Calculated properties

| formula | symmetry | case | method | remark | ⁶⁷Zn quadrupolar coupling constant C_Q [MHz] | η_Q | net spin within the atom's Voronoi cell [electrons] | s-orbital spin population in the atom's PAW sphere [electrons] | p-orbital spin population in the atom's PAW sphere [electrons] | atomic d spin population ρ_d (PAW sphere) [electrons] |
|---|---|---|---|---|---|---|---|---|---|---|
| IGZO (InGaZnO4) | P2/m, no. 10 | complex of a hydrogen interstitial and an oxygen interstitial, Ga and Zn ordered in rows, charge 0, spin 1/2, about C1 symmetry, nucleus: Zn with 5 O at 1.96 to 2.05 Å, 2.05 Å from the atom with the most spin | DFT-HSE06 | this charge is never the stable one | -15.7 | 0.05 | -0.001 | -0.005 | -0.005 | 0.008 |